Simulation summary

According to B3LYP-D4/C-PCM, the cleavage by aqueous HF of the P–O bond in the PSG cluster model PO(OH)₂-OPO(OH)₂ (3 extra explicit H2O, [etchant] = 1 M, associative pathway) (remark: this method missed its lab check) has a free energy difference at 25 °C between the two points that fix the ωB97M-V barrier (upper minus lower) of 96.6 kJ mol⁻¹.
According to B3LYP-D4/C-PCM, aqueous Si-N scission with HF as the etching species (Si(CH₂SiH₃)(OH)₂-NHSiH₃ cluster for SiCN) (3 extra explicit H2O, [etchant] = 1 M, associative pathway) (remark: this method missed its lab check; ωB97M-V's Si-N barriers are far below those from measured etch rates) has a free energy difference at 25 °C between the two points that fix the ωB97M-V barrier (upper minus lower) of 52.4 kJ mol⁻¹.
According to B3LYP-D4/C-PCM, the aqueous cleavage of the Si-O bond of Si(OH)-O at a bridgehead of the cage Si(OSiH2O)3SiH (a cluster model of SiO2) by OH⁻ (3 extra explicit H2O, [etchant] = 1 M, associative pathway) (remark: this method missed its lab check) has a free energy difference at 25 °C between the two points that fix the ωB97M-V barrier (upper minus lower) of 76.2 kJ mol⁻¹.
At the B3LYP-D4/C-PCM level, HF-mediated hydrolytic cleavage of the Si–Si bond of the silicon model cluster Si(SiH₃)₂(OH)-SiH₃ in water (3 extra explicit H2O, [etchant] = 1 M, associative pathway) (remark: this method missed its lab check) shows a free energy difference at 25 °C between the two points that fix the ωB97M-V barrier (upper minus lower) of 133.7 kJ mol⁻¹.
According to B3LYP-D4/C-PCM, the aqueous cleavage of the Si-O bond of Si(CH3)3-OSi(OH)3 (a cluster model of a silylated oxide or low-k film) by water (helped by ethylenediamine) (3 extra explicit H2O, [etchant] = 1 M, associative pathway) (remark: this method missed its lab check) has a free energy difference at 25 °C between the two points that fix the ωB97M-V barrier (upper minus lower) of 82.1 kJ mol⁻¹.
At the B3LYP-D4/C-PCM level, the aqueous oxidation of the Ge-Sn bond of GeH3-SnH3 (a cluster model of GeSn) by H2O2 (3 further explicit waters, etchant at 1 mol/L, one-step oxidation) (remark: this method missed its lab check) shows a free energy difference at 25 °C between the two points that fix the ωB97M-V barrier (upper minus lower) of 148.2 kJ mol⁻¹.
At the B3LYP-D4/C-PCM level, the aqueous cleavage of the Si-O bond of Si(NH2)2(OH)-OSiH3 (a cluster model of silicon oxynitride) by HF2⁻ (3 further explicit waters, etchant at 1 mol/L, associative path) (remark: this method missed its lab check; probably overstates the barrier, as another protonated group would leave first) shows a free energy difference at 25 °C between the two points that fix the ωB97M-V barrier (upper minus lower) of 66.0 kJ mol⁻¹.
According to B3LYP-D4/C-PCM, the Si(NH₂)₂(OH)-NHSiH₃ + NH₃ reaction in water (Si–N bond breaking, silicon nitride cluster model) (3 extra explicit H2O, [etchant] = 1 M, associative pathway) (remark: this method missed its lab check; ωB97M-V's Si-N barriers are far below those from measured etch rates) has a free energy difference at 25 °C between the two points that fix the ωB97M-V barrier (upper minus lower) of 95.1 kJ mol⁻¹.
According to B3LYP-D4/C-PCM, Si-C cleavage by HF₂⁻(aq) in SiF₃-CH(SiH₃)₂ (cluster model for SiC or SiCO) (3 extra explicit H2O, [etchant] = 1 M, associative pathway) (remark: this method missed its lab check) has a free energy difference at 25 °C between the two points that fix the ωB97M-V barrier (upper minus lower) of 119.3 kJ mol⁻¹.
According to B3LYP-D4/C-PCM, F⁻-induced Ge–Si bond scission in the SiGe model cluster GeH(GeH₃)₂-SiH₃ in water (3 additional explicit water molecules, 1 M etchant, direct pathway without adduct formation) (remark: this method missed its lab check; ωB97M-V's barriers for Ge and SiGe are far above those from measured etch rates) has a free energy difference at 25 °C between the two points that fix the ωB97M-V barrier (upper minus lower) of 183.4 kJ mol⁻¹.
At the B3LYP-D4/C-PCM level, Si(OSiH₃)(CH₃)₂–OSiH₃ + H₃PO₄ (aqueous Si–O cleavage, low-k organosilicate cluster model) (3 additional explicit water molecules, 1 M etchant, direct pathway without adduct formation) (remark: this method missed its lab check) shows a free energy difference at 25 °C between the two points that fix the ωB97M-V barrier (upper minus lower) of 102.4 kJ mol⁻¹.
At the B3LYP-D4/C-PCM level, the aqueous cleavage of the Si-Si bond of Si(OH)-Si across the dimer of a nine-atom cage cut from Si(100) and capped with H (a cluster model of silicon) by F⁻ (3 extra explicit H2O, [etchant] = 1 M, associative pathway) (remark: this method missed its lab check) shows a free energy difference at 25 °C between the two points that fix the ωB97M-V barrier (upper minus lower) of 75.2 kJ mol⁻¹.
At the B3LYP-D4/C-PCM level, HCl-induced indium–nitrogen bond cleavage in [In(OH)₃–NH₂]⁻(aq) (a molecular model of InN under basic conditions) (3 more waters included explicitly, 1 mol dm⁻³ etchant with its components already associated, metal first takes up the new ligand) (remark: this method missed its lab check; the metal has fewer neighbors than in many solids, so may react far more easily than its film; the metal may hold too few waters; ωB97M-V's barriers on metals are below measured ones) shows a free energy difference at 25 °C between the two points that fix the ωB97M-V barrier (upper minus lower) of 35.8 kJ mol⁻¹.
According to B3LYP-D4/C-PCM, the Si-O bond-breaking step in the wet etch of Si(CH₃)₃-OSiH₃ (low-k organosilicate glass cluster model) by aqueous HF with HCl (microsolvated by 3 additional H2O, c(preassociated etchant) = 1 mol/L, direct path without an adduct) (remark: this method missed its lab check) has a free energy difference at 25 °C between the two points that fix the ωB97M-V barrier (upper minus lower) of 90.8 kJ mol⁻¹.
According to B3LYP-D4/C-PCM, Si(CH₃)₂(OH)–OSi(OH)₃ + HF (aqueous Si–O cleavage, low-k organosilicate cluster model) (3 extra explicit H2O, [etchant] = 1 M, associative pathway) (remark: this method missed its lab check) has a free energy difference at 25 °C between the two points that fix the ωB97M-V barrier (upper minus lower) of 83.4 kJ mol⁻¹.
At the B3LYP-D4/C-PCM level, the aqueous cleavage of the Si-N bond of Si(NHSiH3)2F-NHSiH3 (a cluster model of silicon nitride) by HCl (3 further explicit waters, etchant at 1 mol/L, its parts already together, associative path) (remark: this method missed its lab check; ωB97M-V's Si-N barriers are far below those from measured etch rates) shows a free energy difference at 25 °C between the two points that fix the ωB97M-V barrier (upper minus lower) of 68.5 kJ mol⁻¹.
According to B3LYP-D4/C-PCM, Ga–As bond oxidation in Ga(OH)₂(H₂O)-AsH₂ (GaAs cluster model) by aqueous H₂O₂ (1 mol L⁻¹ etchant, stepwise oxidation mechanism, no extra explicit waters) (remark: this method missed its lab check; B3LYP-D4 and ωB97M-V disagree, so the saddle may be misplaced; the metal has fewer neighbors than in many solids, so may react far more easily than its film; the metal may hold too few waters; ωB97M-V's barriers on metals are below measured ones) has a free energy difference at 25 °C between the two points that fix the ωB97M-V barrier (upper minus lower) of 84.6 kJ mol⁻¹.
According to B3LYP-D4/C-PCM, the cleavage of the Ge–Ge bond in the Ge cluster model GeH(OH)₂-GeH₃ by aqueous HF₂⁻ (3 extra explicit H2O, [etchant] = 1 M, associative pathway) (remark: this method missed its lab check; ωB97M-V's barriers for Ge and SiGe are far above those from measured etch rates) has a free energy difference at 25 °C between the two points that fix the ωB97M-V barrier (upper minus lower) of 138.3 kJ mol⁻¹.
According to B3LYP-D4/C-PCM, the aqueous-phase reaction of HF, aided by H₃O⁺, with the silicon nitride model compound Si(NHSiH₃)₂(OH)-NHSiH₃ to break the Si–N bond (3 extra explicit H2O, [preassociated etchant] = 1 M, associative mechanism) (remark: this method missed its lab check; ωB97M-V's Si-N barriers are far below those from measured etch rates) has a free energy difference at 25 °C between the two points that fix the ωB97M-V barrier (upper minus lower) of 36.9 kJ mol⁻¹.
At the B3LYP-D4/C-PCM level, the aqueous cleavage of the Si-Si bond of Si(SiH3)(NH2)(OH)-SiH3 (a cluster model of silicon with nitrogen) by OH⁻ (3 extra explicit H2O, [etchant] = 1 M, associative pathway) (remark: this method missed its lab check) shows a free energy difference at 25 °C between the two points that fix the ωB97M-V barrier (upper minus lower) of 60.9 kJ mol⁻¹.
According to B3LYP-D4/C-PCM, the aqueous cleavage of the Ge-F bond of Ge(OH)3-F by H2O2 (keeping its O-O bond) (3 further explicit waters, etchant at 1 mol/L, associative path) (remark: this method missed its lab check) has a free energy difference at 25 °C between the two points that fix the ωB97M-V barrier (upper minus lower) of 42.6 kJ mol⁻¹.
According to B3LYP-D4/C-PCM, aqueous Si-O bond rupture in the Si(NH₂)₃-OSiH₃ cluster model of Si oxynitride with HF as the etching species (3 extra explicit H2O, [etchant] = 1 M, associative pathway) (remark: this method missed its lab check; probably overstates the barrier, as another protonated group would leave first) has a free energy difference at 25 °C between the two points that fix the ωB97M-V barrier (upper minus lower) of 63.7 kJ mol⁻¹.
At the B3LYP-D4/C-PCM level, the Hf-O bond-breaking reaction in aqueous etching of Hf silicate by the F⁻ ion (cluster model Hf(OH)₃-OSi(OH)₃) (3 extra explicit H2O, [etchant] = 1 M, incoming ligand coordinates to the metal first) (remark: this method missed its lab check; the metal has fewer neighbors than in many solids, so may react far more easily than its film; the metal may hold too few waters; ωB97M-V's barriers on metals are below measured ones; forms with a further bridge, which can be much lower, were left out) shows a free energy difference at 25 °C between the two points that fix the ωB97M-V barrier (upper minus lower) of 44.5 kJ mol⁻¹.
According to B3LYP-D4/C-PCM, the cleavage of the Si–Si bond in the Si cluster model SiH₂(OH)-SiH₃ by aqueous OH⁻ (3 extra explicit H2O, [etchant] = 1 M, associative pathway) (remark: this method missed its lab check) has a free energy difference at 25 °C between the two points that fix the ωB97M-V barrier (upper minus lower) of 58.2 kJ mol⁻¹.